Simulation summary

At the PET-OMat-S (machine-learned potential) level, InGaSbAs (Pmm2, no. 25) shows an atomic volume of 29.9 Å³ per atom.

According to DFT-LDA, Cd$_{2}$MnTe$_{3}$ (Cm, no. 8) (+2% uniaxial strain along [010]) (remark: doubtful) has a m$_{h}$* (harmonic average over directions) of 0.835 m_0.

At the PBE+D3(BJ) level, Sn2Pt2S7Se (P3m1) (-1.5% biaxial strain in the (0001) plane) shows a m$_{h}$* (harmonic average over directions) of 0.680 m_0, an E$_{strain}$ of 5.213 meV/atom and a mean in-plane stress σ$_{∥}$ (positive = tensile) of -2.752 GPa.

At the revPBE level, 2H-aluminum nitride shows a static dielectric constant ε$_{0}$ of 8.8. In the lab, it shows a static permittivity of 8.9.

According to AM05, GaInAlN$_{3}$ (P3m1, no. 156) has a m$_{h}$* (harmonic average over directions) of 0.700 m_0.

According to WC, ordered CdS$_{0.5}$Se$_{0.5}$ (Cm, no. 8) has a calculated band-gap energy of 0.78 eV.

At the GFN1-xTB (tight binding) level, InGa4As5 (R3m) (at 2 GPa) shows an atomic volume of 23.5 Å³ per atom.

According to PET-MAD-S 1.6 (machine-learned potential), Mo4Ge3Sn (R3m) has an atomic volume of 17.8 Å³ per atom.

According to GGA-PBE, FeMn$_{3}$ (Pm-3m, no. 221) (remark: doubtful) has an elastic stiffness coefficient c$_{44}$ of 197.2 GPa, a polycrystalline Poisson's ratio ν (Hill average) of 0.281, a speed of sound (longitudinal, polycrystalline) of 7.438 km/s, a v$_{t}$ (polycrystal) of 4.107 km/s and a θ$_{D}$ from elastic constants of 620.5 K.

At the GGA-PBEsol level, YGaSb$_{2}$ (C222$_{1}$, no. 20) (remark: doubtful) shows an average DOS within approximately ±0.2 eV of the Fermi level of 0.211 states/eV per atom.

According to GGA-PBEsol, CoNi$_{3}$Si$_{8}$ (Pm-3m, no. 221) (-0.75% biaxial strain in the (001) plane) has a ρ$_{calc}$ of 5.002 g/cc, a mean nearest-neighbour (NN) spacing of 2.303 Å, a minimum first-shell distance around Ni of 2.319 Å, a longest center-to-vertex distance in the Ni coordination polyhedron of 2.320 Å and a strain perpendicular to the (001) plane of 0.848 %.

According to PET-MAD-S 1.6 (machine-learned potential), CdHgZnTe$_{3}$ (P3m1, no. 156) (-3.6% biaxial strain in the (0001) plane) has a lowest Γ-point phonon frequency excluding acoustic modes (imaginary reported as negative) of 22.50 cm-1.